First-principles data

r2SCAN meta-GGA run on RbCO3 (C2/c) finished: E_above_hull = 45 meV per atom, cohesive energy (E_coh) = 4.91 eV atom⁻¹, mass density = 3.13 g/cm³